DFT results

compound; case; functional; remark; Bader partial charge on the hafnium atom [e]; total Bader charge of the ligands [e]; Δz of the Hf atom (positive outward) [Å]; length of the shortest bond between Hf and a surface atom [Å]; remaining surface coordination of the Hf atom, ligands excluded
Cl-covered monoclinic HfO2(-111), 9.2 Cl atoms/nm²; top Hf atom (originally bonded to 4 O and 3 Cl) carrying 1 py (py = pyridine), surface unit cell of 1.31 nm²; r2SCAN+rVV10; includes the strain of a crowded layer; 2.51; 0.12; 3.78; 2.45; 3